We ran r²SCAN on TlCu3Se2 (C2/m) and found that its optical dielectric constant calculated with r2SCAN is 14.68.
We ran r²SCAN on Sr2Sn2V4WMoO22 (P1) and found that its optical dielectric constant calculated with r2SCAN is 3.92.
We ran r²SCAN on SeO2 (P41212) and found that its optical dielectric constant calculated with r2SCAN is 4.78.
When KNbS2 (P63/mmc) is calculated with r²SCAN, the optical dielectric constant calculated with r2SCAN is 10.65.